{"formula": "a-InGaZnO4 (cooling rate 3 K/ps)", "case": "Zn atom (bonded to 4 O; 3.88 Å from the defect) at an O vacancy holding two H (charge 0; as two H on metals; the missing O was bonded to 3 Ga; nearest metals Ga at 1.6 Å, Ga at 2.1 Å, Ga at 2.8 Å, Ga at 2.9 Å and Zn at 3.3 Å)", "xc": "HSE06 on r²SCAN geometries", "remark": "such values missed their lab check; a learned potential made the glass; includes a lasting rearrangement of the glass", "⁶⁷Zn NMR quadrupolar coupling parameter C_Q [MHz]": -23.6}